Fe9ZnCd2 (Cmmm) by r²SCAN (remark: doubtful: it includes the strain energy of another functional's geometry) -> energy of mixing from Fe3Zn and Fe3Cd in the P4/mmm structure 146.1 meV/atom
Fe9Zn2Cd (Cmmm) by GGA-PBEsol (remark: doubtful: the cell and its end members may not have kept one structure) -> energy of mixing from Fe3Zn and Fe3Cd in the P4/mmm structure 31.64 meV/atom